Simulation summary

Within HISS, tetragonal Au4Cu4Ge(001) surface (No. 139) (3.8 Å film) is found to have a workfunction of 4.68 eV.
A neutral Al-on-Te antisite (site 2 of 2) in SrAl2Te4 (Cccm) (28-atom cell) was studied in r2SCAN meta-GGA, where its calculated largest energy gap near the Fermi level equals 0.433 eV and its calculated HOMO-LUMO gap equals 0.330 eV.